Calculated properties

Task: estimate the HSE12s result for KNa2GaH6 (Fm-3m, No. 225).
Answer: mean atomic volume 14.4 Å^3/atom

Q: What does r2SCAN give for BaPd2Al5(010) (Immm, No. 71) (18.3 Å thick film)?
A: The mean distance to the closest neighbouring atom is 2.602 Å, the film thickness (nucleus to nucleus) is 16.99 Å and the minimum nearest-neighbour distance is 2.366 Å.

Q: What does vdW-DF3-opt2 give for Cu2HgGeSe2Te2(110) (Fmm2, No. 42) (14.9 Å thick film) (remark: doubtful: it includes the strain energy of another functional's geometry)?
A: The surface energy γ is 0.47 J/m².

Q: What does BEEF-vdW give for Ta-site Mo (site 1 of 2) in Ta3Nb4 (I4/mmm, No. 139) (1 of 15 replaced)?
A: The energy of substitution is -0.27 eV.

Task: estimate the LDA result for Sn2Ge2SeS5 (P2_1, No. 4) (remark: doubtful: it includes the strain energy of another functional's geometry).
Answer: enthalpy of formation -0.51 eV per atom

Task: estimate the r2SCAN result for a 2D slab of ZnAs2F12 (P-1, No. 2) (1 layer thick).
Answer: E_vac − E_CBM 5.96 eV

Q: What does mBEEF give for CaCd2SbBr3 (P4/mmm, No. 123)?
A: The mean atomic volume is 31.2 Å^3/atom.

Q: What does r2SCAN give for Si substituting for Ge (next to 1 Ni, 3 Ru and 5 Ti) in Ti2RuNiGe2 (Pmn21) (1 in 8)?
A: The energy of substitution is -0.75 eV.

Q: What does PET-MAD-S 1.6 (machine-learned potential) give for Sc5Ru4In (P4/mmm)?
A: The bulk modulus is 105 GPa.

Q: What does PBEsol give for Ta2Nb2Mn (I4/mmm, No. 139)?
A: The mean atomic volume is 16.0 Å^3/atom.

Task: estimate the HSE06 result for a (10-10) thin film of AuBi (thickness ≈ 12 Å, Sn substituted for the outermost Bi).
Answer: calculated E_g 0.00 eV

Q: What does v2-sregTM give for a (0001) thin film of Zr3In (thickness ≈ 10 Å, Sn substituted for the outermost In)?
A: The E_vac − E_F is 4.21 eV.

Task: estimate the HSE06 result for TiB(100) (Cmcm, No. 63) (9.8 Å thick film).
Answer: electronic DOS in a window of about ±0.2 eV centered on the Fermi energy 0.311 states/eV per atom

Task: estimate the PBEsol result for a (110)-oriented surface of tetrataenite (NiFe) (7.0 Å thick film).
Answer: net magnetization 1.73 μB per atom

Task: estimate the r2SCAN result for Mg2Hf2Pt3(10-11) (R-3m, No. 166) (11.7 Å thick film).
Answer: electronic DOS in a window of about ±0.2 eV centered on the Fermi energy 0.406 states/eV per atom

Q: What does HSE06 give for the (010) surface of Ga2PSb (Cm) (4.1 Å film)?
A: The surface energy γ is 0.46 J/m².